BaZnSi in P-6m2 by r²SCAN → maximum ρλ over the transport axes 152 ×10⁻¹⁶ Ω m²
Cu15Zn4Si in P4/mmm by r²SCAN → interband ε2 at 0.5 eV 87, interband ε2 at 0.75 eV 25, interband ε2 at 1 eV 13, interband ε2 at 1.25 eV 9.6, interband ε2 at 1.5 eV 5.6, interband ε2 at 2 eV 4.9
Pt₄ZrSc₃ in I4/mmm, no. 139 by r²SCAN → calculated band-gap energy (incl. SOC) 0.00 eV
C₂₆H₂₄CoN₂O₁₂ in P1̄, no. 2 by HSE → calculated direct band gap 3.48 eV
AuRhNi₁₄ in Amm2, no. 38 by r²SCAN → density of states at the Fermi energy including spin-orbit interaction 0.98 per eV per atom
UCrSe₃ in Pnma, no. 62 by r²SCAN → maximum ρλ over the transport axes 106 ×10⁻¹⁶ Ω m², degree of transport spin polarisation 100 %
C₆H₂₀N₂O₉Pt in P1̄, no. 2 by r²SCAN+rVV10 → number of electrons in occupied 2p states per N atom 4.2, band center ε_2p − E_VBM of occupied N states -6.64 eV, number of electrons in occupied 1s states per H atom 0.5, band center ε_1s − E_VBM of occupied H states -6.51 eV, number of electrons in occupied 5d states per Pt atom 7.8, band center ε_5d − E_VBM of occupied Pt states -3.59 eV
Ho7Rh3 in P63mc by r²SCAN → bulk elastic modulus 64 GPa